Compound & Space group & System & Method & Remark & Result \\
\hline
gaseous [InF3]2 & - & name: indium trifluoride dimer & binary-encounter-Bethe (BEB) theory on G0W0 levels//ωB97X-D3(BJ) & not checked against measurements & electron energy at the peak of the ionization cross section 120 eV \\
rhodium aluminide (RhAl) & Pm-3m & tantalum diffusion via vacancies, substitutional on the Al site, paired with V_Al & optB86b-vdW on r2SCAN geometries & not checked against measurements; activation energies built on it missed their lab check & migration barrier (in all three dimensions) 3.24 eV; top of the highest hop in which the guest moves (above the lowest guest-vacancy pair) 3.24 eV \\
cubic yttrium oxide & - & pair made of hydrogen at an interstitial site and interstitial oxygen (H(i)–O(i)), charge 0, spin 1/2, about C1 symmetry, nucleus: Y with 7 O at 2.25 to 2.38 Å, 2.26 Å from the atom with the most spin & PBEsol on HSE06 geometries & this charge is never the stable one & net spin on the atom (in its Voronoi cell) -0.005 electrons \\
Ag/Al(110) (single adatom) & - & - & r2SCAN+rVV10 & - & distance to the nearest Al atom (at its lowest site) 2.60 Å; height above the clean surface's outermost atom (at its lowest site) 1.12 Å; Bader charge (at its lowest site) -1.26 e; magnitude of its Hirshfeld spin moment (at its lowest site) 0.00 μB \\